Fe₃H₉S₂O₁₅ [P1, #1] by the RPA on the spins' coupling (on r2SCAN+U's orbitals) → E_AFM − E_FM (RPA) -64 meV per magnetic atom, J_RPA for the M–X–M superexchange path -24.0 meV